| compound | symmetry | method | remark | excess enthalpy over a mechanical mixture of Pm WMoSeTe3 and Pm ZrMoSeTe3 [meV per atom] |
|---|---|---|---|---|
| ZrWMo2Se2Te6 | Pm | PBEsol | doubtful: it includes the strain energy of another functional's geometry | 25.08 |